DFT results

KNa2BiBr6 (space group R3, rhombohedral) / r2SCAN+rVV10 / electron effective mass: 2.50 electron masses
Tl2SnAs2Se6 (space group P-3, trigonal) / r2SCAN+rVV10 / electron effective mass: 0.40 electron masses
BaSn2BrF5 (space group P4/nmm, tetragonal) / DFT (r2SCAN) / electron effective mass: 0.56 electron masses
Fe2ZrF8 (space group C2/m) / r2SCAN+U / electron effective mass: 4.30 electron masses
Ba2MgMo4O10(SeO3)4 (space group P1, triclinic) / r2SCAN+U / electron effective mass: 36.00 electron masses
BaNb3O7N (space group Cm, monoclinic) / DFT (r2SCAN) / electron effective mass: 1.20 electron masses
Sr4NF5 (space group Immm, orthorhombic) / DFT (r2SCAN) / electron effective mass: 0.49 electron masses
CaCuO2 (space group Cmcm, orthorhombic) / DFT (r2SCAN) / electron effective mass: 2.50 electron masses
TlS2AtO8 (space group C2/m, monoclinic) / DFT (r2SCAN) / electron effective mass: 2.00 electron masses
YSF (space group Pnma, orthorhombic) / DFT (r2SCAN) / electron effective mass: 2.10 electron masses
RbNaSO4 (space group P21/m, monoclinic) / DFT (r2SCAN) / electron effective mass: 0.51 electron masses
Sr2Sn (space group Pnma, orthorhombic) / DFT (r2SCAN) / electron effective mass: 0.25 electron masses
ZrPO4 (space group Cm, monoclinic) / DFT (r2SCAN) / electron effective mass: 1.90 electron masses
BaCdNiF6 (space group P-31c) / r2SCAN+U / electron effective mass: 0.58 electron masses
Rb4Mg3H10 (space group Cmce, orthorhombic) / DFT (r2SCAN) / electron effective mass: 0.57 electron masses
BaNi2S4 (space group P21/m, monoclinic) / DFT (r2SCAN) / electron effective mass: 1.40 electron masses